Task: estimate the r²SCAN result for the NiSc6S5 (10-1) surface (space group C2/m, no. 12) (remark: on (10−1), next to Ni and Sc).
Answer: r2SCAN dissociative adsorption energy of NH3 (adjacent fragments) -2.09 eV

Q: What does r²SCAN give for Zr5Ga3 (space group P63/mcm, no. 193)?
A: The largest local moment is 0.24 μ_B, the saturation magnetization is 0.09 T, the magnitude of the spin polarisation P at the Fermi energy is 13 % and the energy of the lowest non-ferromagnetic order relative to the ferromagnetic state is 5 meV per magnetic atom.

Q: What does a learned potential, on slabs that it relaxed and DFT didn't give for Ti2IrPtGe2 (space group P-4m2, no. 115)?
A: The weighted surface energy ⟨γ⟩ from the Wulff construction (slabs optimised with an ML potential, not with DFT) is 2.05 J/m², the fractional contribution of the dominant facet family to the Wulff surface area, using MLFF-relaxed rather than DFT-relaxed slabs is 50 %, the flatness of the equilibrium crystal shape from slabs relaxed with a machine-learning potential rather than DFT is 1.02, the elongation of the Wulff construction from slabs optimized with a machine learning interatomic potential but not with DFT is 1 and the sphericity of the equilibrium crystal shape from slabs relaxed with a machine-learning potential rather than DFT is 0.96.

Task: estimate the r²SCAN result for LaPa3N4 (space group Cmmm, no. 65).
Answer: V/N 16 Å^3/atom

Q: What does r2SCAN+rVV10 give for Rb4Sn2Te7 (space group C2, no. 5)?
A: The V/N is 42 Å^3/atom.

Task: estimate the r²SCAN result for Mn2FeO5 (space group Cmcm).
Answer: V/N 11 Å^3/atom

Task: estimate the r²SCAN result for the (010) surface of NaTi2N3 (space group Cmc21).
Answer: surface energy γ 1.6 J/m²

Q: What does r²SCAN give for Ba3N (space group P6322, no. 182)?
A: The mass density is 4.67 g/cm³, the E_hull (compound itself excluded from the hull) is 190 meV per atom, the cohesive energy is 2.99 eV per atom and the electronic density of states at the Fermi level N(EF) is 0.68 per eV per atom.

Q: What does r2SCAN+rVV10 give for the Ru4ZnGa2Sn (111) surface (space group P4/mmm, no. 123)?
A: The surface energy γ is 2.1 J/m².

Q: What does r²SCAN give for the MgNbOsIr (111) surface (space group F-43m, no. 216)?
A: The surface energy γ is 3.1 J/m².

Task: estimate the HSE result for AlCrV2O6 (space group Ibca).
Answer: enthalpy of formation -2.8 eV per atom

Task: estimate the LDA result for Co3NiSi8 (space group Pm-3m, no. 221).
Answer: mass density 5.18 g/cm³, E_hull (compound itself excluded from the hull) -10 meV per atom and electronic density of states at the Fermi level N(EF) 0.27 per eV per atom

Q: What does HSE give for TiSi17N24 (space group Pm, no. 6)?
A: The calculated bandgap energy is 4.0 eV.

Task: estimate the r2SCAN+U result for Sr5CaFe4O12 (space group Amm2, no. 38).
Answer: largest local moment 3.75 μ_B, saturation magnetization 0.00 T and energy of the lowest non-ferromagnetic order relative to the ferromagnetic state -206 meV per magnetic atom

Q: What does r²SCAN give for NdCdAsO (space group P4/nmm, no. 129)?
A: The V/N is 20 Å^3/atom.

Task: estimate the HSE result for LiSn2O3(OH)3 (space group Cm, no. 8).
Answer: calculated bandgap energy 4.8 eV

Q: What does r2SCAN+rVV10 give for EuIn31As31S (space group R3m, no. 160) (remark: the magnetic order is undecided)?
A: The largest local moment is 6.72 μ_B, the saturation magnetization is 0.04 T and the energy of the lowest non-ferromagnetic order relative to the ferromagnetic state is -1 meV per magnetic atom.

Task: estimate the HSE result for Al2Cr4O9 (space group P-3c1).
Answer: largest local moment 2.44 μ_B and energy of the lowest non-ferromagnetic order relative to the ferromagnetic state -68 meV per magnetic atom

Task: estimate the r²SCAN result for a neutral strontium-site vacancy (V_Sr) in Sr23SiO24 (space group Cm, no. 8) (Sr-rich).
Answer: energy of formation 0.6 eV

Task: estimate the r²SCAN result for a neutral antimony-site vacancy (V_Sb) in ZrRuSb (space group F-43m, no. 216) (Sb-rich).
Answer: energy of formation 2.9 eV

Task: estimate the r²SCAN result for V13S24 (space group R-3).
Answer: enthalpy of formation -1.1 eV per atom

Task: estimate the r²SCAN result for the InPO4 (10-11) surface (space group P3121, no. 152) (remark: perhaps lowered by a distortion).
Answer: surface energy γ 0.8 J/m²

Task: estimate the r2SCAN+rVV10 result for In4AsP3 (space group Amm2, no. 38).
Answer: calculated min. direct gap 0.77 eV

Task: estimate the r²SCAN result for VOsB4 (space group Pmma).
Answer: enthalpy of formation -0.4 eV per atom